DFT results

Calculations on TaC (tantalum carbide) (space group Fm-3m, #225) (under uniaxial tension along [111], all other stress components relaxed) with r2SCAN yield a bond distance r_Ta–C (bond with the largest elongation, ε_tensile = 0%) of 2.231 Å, a bond distance r_Ta–C (bond with the largest elongation, ε_tensile = 1%) of 2.234 Å, a bond distance r_Ta–C (bond with the largest elongation, ε_tensile = 2.5%) of 2.240 Å, a bond distance r_Ta–C (bond with the largest elongation, ε_tensile = 5%) of 2.251 Å, a bond distance r_Ta–C (bond with the largest elongation, ε_tensile = 7.5%) of 2.263 Å and a bond distance r_Ta–C (bond with the largest elongation, ε_tensile = 10%) of 2.276 Å.